DFT results

Compound; Space group; Method; Remark; Result
cesium thallium manganese bromide Cs₃TlMn₂Br₈; P-3m1, No. 164; r²SCAN+U+rVV10; -; "ab-plane hole mass 4.7 m0; effective mass of holes in the c direction 6.1 m0"
La₂MnPt₄Ga₃ intermetallic; P-4m2, No. 115; r2SCAN meta-GGA; -; "5d-projected local density of states at the Fermi level per eV per lanthanum atom 0.88; 4f-projected local density of states at the Fermi level per eV per lanthanum atom 0.10; 3d-projected local density of states at the Fermi level per eV per manganese atom 0.47; 5d-projected local density of states at the Fermi level per eV per platinum atom 0.39; 4s-projected local density of states at the Fermi level per eV per gallium atom 0.058; 4p-projected local density of states at the Fermi level per eV per gallium atom 0.46"
BaLa₂Pt₉ intermetallic; R-3m, No. 166; r2SCAN meta-GGA; -; "Re ε_r at 633 nm wavelength -2.7; ε″(633 nm) 25"
Ge(SO4)2; C2/m; r²SCAN+rVV10; -; "linear pressure coefficient of E_g -0.7 meV/GPa; calculated V(dE_g/dV) 0.01 eV; calculated volume deformation potential of the minimum direct band gap 0.22 eV; K 16.9 GPa"
Ni8Al2As; Immm; r2SCAN meta-GGA; -; "3d-projected local density of states at the Fermi level per eV per nickel atom 0.60; 3p-projected local density of states at the Fermi level per eV per aluminum atom 0.28; 4s-projected local density of states at the Fermi level per eV per arsenic atom 0.028; 4p-projected local density of states at the Fermi level per eV per arsenic atom 0.29"
barium technetium oxide Ba₃Tc₂O₉; R-3m, No. 166; r2SCAN meta-GGA; -; average spin moment m_s per Tc site including the moments it induces 1 μ_B
SrRu₄Bi₁₂ intermetallic; Im-3, No. 204; r²SCAN+rVV10; -; "4d orbital population per Ru atom (occupied states) 7.6; centroid of the occupied Ru 4d PDOS (E_F = 0) -1.66 eV; 6s orbital population per Bi atom (occupied states) 1.8; centroid of the occupied Bi 6s PDOS (E_F = 0) -10.63 eV; 6p orbital population per Bi atom (occupied states) 3.2; centroid of the occupied Bi 6p PDOS (E_F = 0) -2.51 eV"
rubidium silver calcium bromide Rb₂Ag₂CaBr₆; C2/m, No. 12; r²SCAN+rVV10 shifted to the HSE06 gap; -; "principal refractive index at 589 nm (axis inclined 15° to c) 1.79; refractive index n_b at 589 nm 1.82; index of refraction at 589 nm along a principal axis tilted 15° from a 1.87"
Sr₇CaCo₄Fe₄O₂₄; R3m, No. 160; r²SCAN+U; -; "3d orbital population per Co atom (occupied states) 6.7; centroid of the occupied Co 3d PDOS (E_F = 0) -5.23 eV; 3d orbital population per Fe atom (occupied states) 5.6; centroid of the occupied Fe 3d PDOS (E_F = 0) -6.02 eV; 2p orbital population per O atom (occupied states) 5.1; centroid of the occupied O 2p PDOS (E_F = 0) -2.60 eV"
Ba2InSbS5; Cmc21; r²SCAN+rVV10; -; "average Ba Bader charge 1.50 e; average In Bader charge 1.30 e; average Sb Bader charge 1.25 e; average S Bader charge -1.11 e"
C₁₈H₃₂N₈O₂; P-1, No. 2; r²SCAN+rVV10; -; m_e*[100] 11 m0
LaCuZnIn intermetallic; F-43m, No. 216; r2SCAN meta-GGA; -; "Re ε_r at 633 nm wavelength -12; ε″(633 nm) 20"
yttrium scandium telluride YScTe₂; R3m, No. 160; r²SCAN+rVV10; -; "plasma frequency ω_p 1.71 eV; Fermi-surface rms average of v_F 2.77 ×10⁵ m/s; interconnect figure of merit ρλ 51.0 ×10⁻¹⁶ Ω m²; minimum plasma frequency 1.51 eV; maximum plasma energy ħω_p 1.80 eV; resistivity–mean free path product along the best axis 49.7 ×10⁻¹⁶ Ω m²"
V4Al2CN; P-3m1; r2SCAN meta-GGA; -; "C_abs/V of a small sphere in water (400–700 nm) 11 μm²/μm³; C_abs/V of a small sphere in water (700–1350 nm) 6.9 μm²/μm³"
Li(H₂Se)(SeH); C2/m, No. 12; r²SCAN with spin–orbit coupling; -; "spin splitting of the valence band 0.00 meV; linear spin-splitting coefficient for holes 0.00 eV Å; conduction band spin-splitting energy 0.00 meV; k-linear conduction-band spin-splitting coefficient 0.00 eV Å"
(NH4)2Zn2P6O18·8H2O; P-1; r²SCAN+rVV10; -; "calculated volume deformation potential of the minimum direct band gap -3.38 eV; K 38.9 GPa"
RhPd₂Zn₅ intermetallic; I4/mmm, No. 139; r2SCAN meta-GGA; -; "interband contribution to ε_2 at 0.5 eV 77; interband contribution to ε_2 at 0.75 eV 45; interband contribution to ε_2 at 1 eV 30; interband contribution to ε_2 at 1.25 eV 29; interband contribution to ε_2 at 1.5 eV 24; interband contribution to ε_2 at 2 eV 13"
Y₂RhPt₃In₂ intermetallic; P3m1, No. 156; r2SCAN meta-GGA; -; "C_abs/V of a small sphere in water (400–700 nm) 21 μm²/μm³; C_abs/V of a small sphere in water (700–1350 nm) 5.8 μm²/μm³"
calcium zinc tungsten nitride Ca₂ZnWN₄; Pmn2₁, No. 31; r2SCAN meta-GGA; elastically unstable; mass per unit volume 5.29 g/cm³
Cu2PdGe; I-4m2; r2SCAN meta-GGA; -; worst-axis resistivity scaling figure of merit ρ_0 × λ 8.61 ×10⁻¹⁶ Ω m²
Zr₆IrAl₂ intermetallic; P-62m, No. 189; r2SCAN meta-GGA; -; "Re ε_r at 633 nm wavelength 2.9; ε″(633 nm) 22"
Ca₄BiSbN; I4mm, No. 107; r²SCAN+rVV10; -; "width of the hyperbolic frequency range 0.00 eV; mean ε2 over 800–2500 nm (interband only, no Drude term) 9.4"
PdPtIn₂ intermetallic; P4/mmm, No. 123; r2SCAN meta-GGA; -; worst-axis resistivity scaling figure of merit ρ_0 × λ 10.7 ×10⁻¹⁶ Ω m²
barium silver bromide BaAg₄Br₆; I-42m, No. 121; r²SCAN+rVV10; -; mean atomic volume 30 Å3/atom